Simulation summary

monoclinic Ca1 Pb2 S2 Se1 Sr1 Te1 [Pm, no. 6]
functional: LDA
remark: doubtful: it includes the strain energy of another functional's geometry
formation energy referenced to the Pm phases of SrCaPb2TeS3 and SrCaPb2TeSe3: -11.13 meV per atom